Simulation summary

| Formula | Symmetry | Case | Theory | Remark | Result |
|---|---|---|---|---|---|
| InGaZnO4 | P2/m | interstitial F next to interstitial F, with its cations ordered, net spin 0 μB at charge 0 and 1 μB at charge -1, in a metastable form at charge 0 | HSE06 | a lower electronic state was found; it has rearranged away from the named sites; one charge is never the lowest (negative U); one vibration describes it poorly; from an extrapolated curve; such values missed their lab check | Huang–Rhys factor in charge state -1, starting from the geometry of charge state 0 120 |
| β-Si3N4 | - | complex of substitutional oxygen on the nitrogen site and substitutional aluminum on the silicon site (O_N–Al_Si), N site in a shell of 3 Si, mean radius 1.73 Å, charge states 0 and -1 with net moments of 0 μB and 1 μB respectively | DD-r2SCAN | one charge is never the lowest (negative U); one vibration describes it poorly; such values missed their lab check | Huang–Rhys factor in charge state 0, starting from the geometry of charge state -1 50; effective harmonic phonon energy of the q = 0 potential energy curve in the 0/-1 configuration coordinate diagram 68 meV; effective harmonic phonon energy of the q = -1 potential energy curve in the 0/-1 configuration coordinate diagram 39 meV; PL band width W(0 K) for hole capture by the -1 state 0.59 eV |